Within r2SCAN-D4//ωB97X-D3(BJ), the reaction ZrF₃(g) + e⁻ → ZrF₂(g) + F⁻(g) (remark: not checked against measurements; a ground state's spin is unsure) is found to have a thermochemical threshold Eth(0 K) of 3.62 eV.
Within B2GP-PLYP-D3(BJ)//ωB97X-D3(BJ), the gas-phase dissociative electron attachment e⁻ + InMe2(acac) → InMe(acac) + CH3⁻ (acac: acetylacetonato) (remark: not checked against measurements) is found to have a thermochemical threshold Eth(0 K) of 2.81 eV.
Within transition-state theory on optB88-vdW//r2SCAN+rVV10, the reaction [C4H9O3P]H* + Hf(NMe2)4 → [C4H9O3P]Hf(NMe2)3* + HNMe2 (Hf(NMe2)4 = tetrakis(dimethylamido)hafnium) at a full inhibitor layer of butylphosphonic acid (bound by BuPO3H2 + H* → PC4H10O3* + H2; 5.1 per nm²) on silicon (100) surface, 2×1 dimer reconstruction, with one hydrogen atom on each dimer atom (1.18 nm² cell, gas at 10 Pa) (remark: not checked against measurements; from a constrained structure, not a true saddle; the final products' energy is unknown; with estimated vibrations) is found to have a log10 of the net rate per site in s⁻¹ at 150 °C, for this reaction in the absence of competing ones of -47.3, a log10 of the net rate per site in s⁻¹ at 250 °C, for this reaction in the absence of competing ones of -39.3 and a log10 of the net rate per site in s⁻¹ at 350 °C, for this reaction in the absence of competing ones of -33.8.
Within DFT-r2SCAN, monoclinic Hf₀.₅Zr₀.₅O₂, space group P21/c, doped with calcium (3.12% of cation sites) and containing 1.56% compensating oxygen vacancies (clamped to the polar phase's (001) plane at +3% biaxial strain, in its own lowest orientation, one quasi-random Zr16Hf15CaO63 cell) (remark: not checked against measurements) is found to have a shortest cell edge in the pseudocubic setting of 5.119 Å, a middle pseudocubic lattice parameter of 5.207 Å and a long-axis lattice parameter of the pseudocubic cell of 5.427 Å.
Within PBE0-D3(BJ)/SMD//B3LYP-D4, the aqueous cleavage of the B-N bond of B(OH)2-NHSiH3 (a cluster model of SiBN) by acid hydrolysis with H3O⁺ (3 further explicit waters, etchant at 1 mol/L, associative path) (remark: this method missed its lab check) is found to have a relative Gibbs energy of the pre-reactive complex (25 °C, separated reactants as zero) of 26.0 kJ/mol, a relative Gibbs energy of TS1 (B-O formation, 25 °C, separated reactants taken as zero) of 53.9 kJ/mol, a ΔG for forming the first intermediate, an adduct, from the separate reactants at 25 °C of 19.3 kJ/mol, a Gibbs free energy of the second intermediate (adduct) relative to the separated reactants at 25 °C of 28.2 kJ/mol, a ΔG(TS3, B–N cleavage) vs. separated reactants at 25 °C of 40.4 kJ/mol and a product-complex free energy at 25 °C, referenced to the free reactants of -21.1 kJ/mol.
Within transition-state theory on rev-vdW-DF2//r2SCAN+rVV10, the reaction Ru(EtCp)2 → C14H17Ru* + H* (by C-H scission, on the surface's metal atoms; Ru(EtCp)2 = bis(ethylcyclopentadienyl)ruthenium) at a full inhibitor layer of benzotriazole (bound by benzotriazole → C6H4N3* + ½ H2; 5.0 per nm²), less one molecule per cell, on clean TiN(100) (1.78 nm² cell, gas at 10 Pa) (remark: not checked against measurements; from a constrained structure, not a true saddle; with estimated vibrations) is found to have an Arrhenius activation energy referenced to the adsorbed state at 250 °C of 3.69 eV, a decadic logarithm of the rate coefficient in s⁻¹ for reaction out of the adsorbed state at 250 °C of -22.1 and a log10 of the reaction probability at 250 °C of -35.8.
Within r2SCAN+rVV10, cerium-doped Hf₀.₅Zr₀.₅O₂ in the polar Pca2_1 phase, Ce on 6.25% of cation sites ((001) film at -3% biaxial strain, one quasi-random Hf15Zr15Ce2O64 cell, single domain, axis 1 the long one and 3 along the polarization as counted from fluorite) (remark: not checked against measurements; functionals disagree widely) is found to have an effective thin-film piezoelectric coefficient d33,f (substrate-clamped, along the surface normal) of -1.57 pm/V.
the gas-phase reaction ZnEtCl → ZnCl + Et was studied in PBE0-D3(BJ) (remark: the same calculation in ωB97M-V missed its lab check), where its bond dissociation enthalpy at 298 K equals 275.4 kJ/mol and its entropy of reaction at 298 K and 1 bar equals 169 J/(mol K).